Computed values

Formula	Case	Theory	Remark	Log10 of the uptake rate on W(110) over that on SiOCH (150 °C)	Log10 of the uptake rate on W(110) over that on SiOCH (250 °C)	Log10 of the uptake rate on W(110) over that on SiOCH (350 °C)
bare W(110) versus methylated amorphous SiO2 (a model of SiOCH), with 2.8 Si-CH3 and 1.4 OH per nm²	initial uptake of bis(ethylcyclopentadienyl)ruthenium after the inhibitor (dimethylamino)trimethylsilane (100 Pa; a full layer wherever it stays), precursor supplied at 10 Pa	transition-state theory on r2SCAN+rVV10 (no better than guessing on published processes)	this method missed its lab check on sticking probabilities; first steps on ideal surfaces, not a film's selectivity; one patch of a glass that a learned potential made; the slab may have a lower form; this approach missed its lab check on selectivity; uptake on W(110) may be too high	15.8	11.6	9.0